We ran PBEsol on r²SCAN geometries on the recoil ejection of F from the surface of initially bare Al(111), then modified (added F: 14.5 per nm²) (kick along the outward normal to the F atom, which has 1 F-Al bond to the surface and is outermost, 0.83 nm² cell at 0 K) (remark: the same calculation in r2SCAN missed its lab check on differences between elements' cohesive energies) and found that its energy to remove a neutral F atom to infinity without relaxation is 7.25 eV.

When an O vacancy in amorphous In-Ga-Zn oxide (In:Ga:Zn = 2:1:1) (171-atom sample no. 1) is calculated with HISS + transition-state theory with r²SCAN prefactors (remark: a learned potential made the glass; not checked against measurements; corrected for the glass's own relaxation), the base-10 logarithm of the diffusivity prefactor D0 in cm²/s in the +2 charge state, 100–400 °C is -0.3.

We ran a mean-field microkinetic model on r²SCAN+rVV10//rev-vdW-DF2 (worse than guessing on published processes) on Ru growth on the Ru(10-11) surface by thermal ALD with Ru(acac)3/O3/H2 cycles (doses: 10 Pa for 2 s then 100 Pa for 10 s then 100 Pa for 10 s, with 5 s purges, acac: acetylacetonate) (remark: this model missed its lab check; the precursor already loosens a ligand as it lands; the model has no sink for the precursor's carbon, so any that stays limits growth; saturation is unsure, as dense layers rebuild the surface) and found that its minimum temperature of the ALD window, scanned from 50 to 400 °C is 175 °C.

When the gas-phase dissociative electron attachment e⁻ + Ti(NCO)(NMe2)3 → Ti(NMe2)3 + NCO⁻ is calculated with PBE0-D3(BJ)//ωB97X-D3(BJ) (remark: not checked against measurements), the 0 K thermochemical limit for the reaction is 1.49 eV.

When a shorted metal-ferroelectric-metal structure of Pca2_1 ZrO2(001) with Ti-terminated TiN(111) as top and bottom electrodes (8 cation planes thick, rock-salt TiN strained to fit the film, abrupt single-domain model, polarization counted from cubic fluorite, with 1/2 O removed and 1/2 F added for each outermost cation at its top interface, at the bottom electrode) is calculated with r²SCAN+rVV10 (remark: this method missed its lab check; a band edge is near the Fermi level in r2SCAN+rVV10, so carriers may spill into the film; electrons in the film probably pin an interface's barrier; includes any change in the interface's bonding), the n-type SBH difference between polarization states (away from minus toward the electrode) is 0.63 eV.

When gaseous MgCl(NHMe) (name: chloro(methylamido)magnesium) is calculated with binary-encounter-Bethe (BEB) theory on G0W0 levels//ωB97X-D3(BJ) (remark: not checked against measurements), the electron energy at the ionization cross section maximum is 66 eV.

When Ta migration by the vacancy mechanism in Pd2Si (P-62m) (on Pd's site, paired with a vacancy of Pd) is calculated with r2SCAN, the Q_Bader(Ta), lowest-energy state is 1.33 e, the magnetic moment of Ta in the lowest-energy state is 0 μ_B, the relaxation volume Ω_rel of the lowest-energy state is -3.0 Å³, the nearest tantalum-silicon separation in the lowest-energy state is 2.62 angstrom and the nearest tantalum-palladium separation in the lowest-energy state is 2.76 angstrom.

When an O atom (bonded to 3 In and 1 Ga; 2.63 Å from the defect) at interstitial H (charge -1; as H on metal; nearest metals Ga at 1.7 Å, In at 2.2 Å, In at 2.8 Å, Ga at 2.9 Å and Ga at 3.1 Å) in amorphous oxide of In and Ga in the atomic ratio 2:1 is calculated with LAK on r²SCAN geometries (remark: such values missed their lab check; a learned potential made the glass; the structure isn't a minimum in HSE06; usually not the lowest form at this charge), the C_Q(¹⁷O) is 2.86 MHz.

We ran ωB97M-V/C-PCM//B3LYP-D4 on acid hydrolysis of the Ge–O bond in the GeO2 cluster model Ge(OH)3-OGe(OH)3 by aqueous H3O⁺ (2 extra explicit H2O, [etchant] = 1 M, associative pathway) (remark: this method missed its lab check; probably too high, as the hydronium must stay beside the bond) and found that its overall free-energy barrier ΔG‡ (25 °C, largest climb from the reactants or any earlier minimum) is 43.9 kJ/mol and its log10 of the pseudo-first-order Eyring rate constant per bond in s⁻¹ at 25 °C and 1 mol/L etchant is 5.1.

We ran r2SCAN on interphase-boundary diffusion of C along coincidence-matched Rh(111)/Ta-terminated WC-prototype TaN(0001) (16:13 lattice match, 13.9° rotation, strains of 1.5% and 1.5% in TaN) (remark: this method missed its lab check; an idealized interface; metastable, as the host can rebuild around the defect) and found that its segregation energy, E_seg, with respect to the most stable bulk site in Rh (negative for attraction) is -0.78 eV.

We ran r2SCAN on an O atom (bonded to 2 Ga and 1 Zn at 1.84 to 1.97 Å) in amorphous oxide of Ga and Zn in the atomic ratio 1:1 (defect-free, melt-quenched sample 6) (remark: such values missed their lab check; a learned potential made the glass; the sign means little, as η is near 1) and found that its C_Q(¹⁷O) is 3.86 MHz and its quadrupolar asymmetry parameter ηQ is 0.94.

We ran transition-state theory on r²SCAN+rVV10 on the reaction Al (second layer) + Ge (top layer) → Al (top layer) + Ge (second layer) (direct exchange between the top two layers; the two bonded atoms swap places directly, with no adatom or vacancy to help) on clean Si(001)-(2×1) capped with a single atomic layer of Ge (surface cell area 2.36 nm²) (remark: not checked against measurements; the reference surface relaxed to a lower form) and found that its log10[k(400 °C)/s⁻¹] is 4.8, its log10[k(600 °C)/s⁻¹] is 6.9, its log10[k(800 °C)/s⁻¹] is 8.2 and its log10[k(1000 °C)/s⁻¹] is 9.0.

When a wurtzite Zn0.67Mg0.33O(0001) film sandwiched between Si-terminated NiSi2(111) electrodes under short-circuit conditions (8-cation-plane film, zigzag-chain ordered alloy, fluorite NiSi2 electrodes strained in-plane to match the film, sharp interfaces, single domain) is calculated with RPBE on r²SCAN+rVV10 geometries (remark: not checked against measurements; carriers spilled into the film in r2SCAN+rVV10, so barriers and fields reflect a pinned band edge, not the interface), the internal electric field along the film normal (positive along the polarization) is -0.2 MV/cm.

We ran r2SCAN on P at the O position in zinc oxide (M_tot = 1 μ_B at q = +6, M_tot = 0 μ_B at q = +5) (remark: it has rearranged away from the named sites; the same atoms are lower as another defect; an unsure charge correction; one charge would lose its carrier to a band; from an extrapolated curve; such values missed their lab check) and found that its Franck–Condon relaxation energy in charge state +6 after a vertical transition from charge state +5 is 0.86 eV.

We ran optB88-vdW//rev-vdW-DF2 on SiH2I2* → SiH2I* + I* on Si-terminated PtSi(011) (b < a < c) with 15.8 Si nm⁻² preadsorbed (1.58 nm² surface supercell) (remark: the same calculation in rev-vdW-DF2 missed its lab check on clean surfaces' barriers; the surface itself rearranges; the layer rearranges into a lower form than its reference; the search may have missed a lower arrangement of the layer) and found that its reverse activation barrier from the separately adsorbed products is 1.85 eV.

We ran DD-PBE0 on HSE06 geometries on In at the Hf position next to Ti at the Hf position in baddeleyite-type hafnium oxide (charge 0, spin 1/2, about C1 symmetry, nucleus: Ti with 7 O at 1.89 to 2.27 Å, part of the defect, 2.05 Å from the atom with the most spin) (remark: a lower, rearranged state exists) and found that its net unpaired spin inside the atomic Voronoi polyhedron is -0.034 electrons.

We ran r2SCAN on an O atom (bonded to 2 In and 2 Ga; 3.93 Å from the defect) at an O vacancy holding one H (charge +1; as H on metal; the missing O was bonded to 3 In and 1 Ga; nearest metals Ga at 2.0 Å, In at 2.1 Å, In at 2.2 Å, In at 2.4 Å and In at 3.6 Å) in amorphous oxide of In and Ga in the atomic ratio 3:1 (remark: such values missed their lab check; a learned potential made the glass) and found that its C_Q(¹⁷O) is 1.06 MHz and its quadrupolar asymmetry parameter ηQ is 0.19.

We ran DD-PBE0 on HSE06 geometries on Sc at the Ga position next to a native N interstitial in gallium nitride (charge +1, spin 1, about Cs symmetry, nucleus: N with 1 N at 1.26 Å, 1 Ga at 1.93 Å and 1 Sc at 2.12 Å, part of the defect and with the most spin) and found that its ¹⁴N Fermi contact hyperfine constant is 9.88 MHz, its ¹⁴N dipolar HFCC A_dip (A∥ = A_iso + 2A_dip) is -11.7 MHz, its ¹⁴N NQCC is -0.77 MHz and its net unpaired spin inside the atomic Voronoi polyhedron is 0.844 electrons.

When the reaction Sr(C2H5)2* → Sr vacancy + Sr(C2H5)2(g) at a top Sr atom (originally bonded to 7 F) on (111) SrF2 (surface unit cell of 1.29 nm²) is calculated with r²SCAN+rVV10 (remark: not checked against measurements), the energy to desorb the etch product is 5.97 eV.

When an O vacancy near the interface of amorphous SiO2 on β-Ga2O3(-201) (6.1 Å into the β-Ga2O3 from interface 1, at a site bonded to 4 Ga) is calculated with TASK (remark: one site in one model; not converged with the cell's size; the same calculation in HSE06 missed its lab check), the thermodynamic transition level ε(+2/0) relative to the β-Ga2O3 VBM is 2.69 eV.

We ran rev-vdW-DF2 on a supported W_6 cluster on hydroxylated α-Al2O3(0001) at a bridging-OH density of 15.3 nm⁻² (lowest-energy geometry found, no chemical reaction with the support) (remark: the same calculation in r2SCAN+rVV10 missed its lab check; the intact adatom is only metastable; rests on an intact structure that is metastable against reacting with the surface) and found that its Eb = [n E_adatom/slab − E_cluster/slab − (n − 1) E_slab]/n is 4.16 eV.

We ran PBEsol on Sn substituting for Ir at the Σ3 (112)[1-10] symmetric tilt grain boundary in CsCl-type IrAl (one solute atom per 0.88 nm²) (remark: not checked against measurements) and found that its Rice-Wang change in work of separation per solute atom, solute at its most stable site on either fracture surface (negative if embrittling) is -4.51 eV.

When polar orthorhombic (Pca21) HfO2 with Y on 12.5% of the cation sites, Ti on 6.25% of the cation sites and compensating vacancies on 3.12% of the O sites (stress-free, one quasi-random Hf26Y4Ti2O62 cell, lowest unconstrained path found for polarization reversal in 32 formula units) is calculated with PBEsol (remark: not checked against measurements; the polar phase is strongly distorted), the transition-state energy for polarization switching, relative to the initial polar state is 49.6 meV per formula unit.

When a freestanding 1.91 nm thick membrane with (110) surface orientation, made of ScAl (No. 221) (8 atomic layers thick, [001] transport direction, T = 300 K) is calculated with RPBE on rescaled r²SCAN geometries (remark: not checked against measurements), the ballistic conductance per unit width G/W is 9.89 G₀/nm, the specific ballistic conductance Gb/A is 0.397 ×10¹⁵ S/m², the ballistic conductance per area normalized to the bulk value is 1.05 and the conductivity normalised by its bulk value at the same constant τ is 0.901.

When tungsten (No. 223) (A15 crystal, stretched in the [111] direction, cell otherwise free to relax) is calculated with PBEsol (remark: the structure may change to another form before the highest stress), the true axial stress σt under 22.5% tensile strain is 29.0 GPa, the true axial stress σt under 25% tensile strain is 29.5 GPa, the true axial stress σt under 27.5% tensile strain is 30.0 GPa, the true axial stress σt under 30% tensile strain is 30.6 GPa, the true axial stress σt under 32.5% tensile strain is 31.1 GPa and the true axial stress σt under 35% tensile strain is 31.3 GPa.

When COOH on acac-precovered Rh(111) (1.9 acac/nm²) (1.57 nm² cell, acac: acetylacetonate) is calculated with optB88-vdW//rev-vdW-DF2 (remark: the same calculation in rev-vdW-DF2 missed its lab check on clean surfaces; the clean surface's cell may differ in width), the weakening of adsorption relative to the clean surface (positive if weaker) is -0.40 eV.

When gaseous GaMe3(C2H4) (name: (ethylene)trimethylgallium) is calculated with G0W0@ωB97X-D3(BJ)//ωB97X-D3(BJ), the EB of occupied level 1 (numbered from the HOMO, degenerate levels grouped) is 9.4 eV.

We ran rev-vdW-DF2 with HSE06 band edges on Gd at the Al position in ordered Ga0.75Al0.25P (No. 215) (atomically ordered alloy, each species in equilibrium with its pure elemental phase) (remark: not converged with the cell's size; the guest's 4f shell is frozen; not checked against measurements) and found that its defect formation energy at mid-gap is 0.80 eV and its most stable charge state with the Fermi level at midgap is 0.00 e.

We ran r²SCAN+rVV10 on the reconstructed hydroxylated (0001) surface of hexagonal La2O3, carrying OH groups, following adsorption of 3.3 HCl per nm² (surface unit cell of 1.20 nm²) (remark: a rebuilt layer, which a real surface needn't reach; from a provisional projection) and found that its ICOHP before modification, averaged over the intact back bonds between O and lifted surface La bound to 2 added Cl is -3.49 eV and its mean ICOHP of unbroken La–O backbonds after surface modification (lifted surface La bound to 2 added Cl) is -3.24 eV.

When outward diffusion of F at the Si/Ti-terminated C54-TiSi2(131) surface (axes a < b < c, the most weakly bound atom of an adsorbed layer of 9.5 F atoms/nm² (7 per cell), with the others left on the surface, from its most stable site 2.15 to 4.3 Å deep to that up to 2.15 Å deep) is calculated with r²SCAN+rVV10 on rescaled rev-vdW-DF2 geometries (remark: not checked against measurements; metastable, as a structure with a displaced host atom lies lower; the saddle leads to a state with a displaced host atom; not the effective barrier, as the route passes a lower minimum that would trap the atom), the transition-state energy relative to the initial state, excluding zero-point energy is 0.92 eV.

We ran HSE06 on r²SCAN geometries on GaP (F-43m) with Be on 3.12% of the Ga sites (7.7×10²⁰ cm⁻³) (periodic array of neutral dopants, at the undoped r2SCAN lattice, no spin-orbit coupling) (remark: not checked against measurements) and found that its hole–dopant coupling strength (RMS matrix element × cell volume, Δk = 0.58 Å⁻¹, 0.27 eV from the VBM) is 21 eV Å³.

We ran r²SCAN+rVV10 on a single Sb adatom at a close-packed step on vicinal Au(100) and found that its nearest-neighbor Au distance at the step foot is 2.75 angstrom, its Bader atomic charge at the step foot is 0.54 e and its absolute Hirshfeld spin magnetic moment at the base of the step is 0.00 μ_B.